DFT results

Compound	Symmetry	Case	Functional	Lowest zone-centre optic mode frequency (negative when imaginary) [cm^-1]
In2AlAs2Sb	P3m1	-	DFT-PBEsol	29.28
Sn3HfS8	I-42m	-	SevenNet-l3i5 (machine-learned potential)	-32.09
HfWZrC3	P3m1	-	PET-OMAD-S (machine-learned potential)	104.3
Ga4In4ScY3N12	P3m1	-	PET-MAD-S 1.6 (machine-learned potential)	68.68
GaS	-	2D form	DFT-r2SCAN	72.88
Zn2Cl3Br	P-6m2	-	DFT-PBE	-25.77
Li2O	Fm-3m	+2% (111) biaxial strain	PBE+D3(BJ)	436.9
NbRuCo3Cu3	P-4m2	-	SevenNet-l3i5 (machine-learned potential)	61.08